Calculated properties

[r2SCAN] ZrSi2 on a Si(001) substrate, with B segregated at the interface: specific interfacial energy = 1.06 J m-2
[r2SCAN] Hf2Ni on a GaN(10-10) substrate: specific interfacial energy = -1.07 J m-2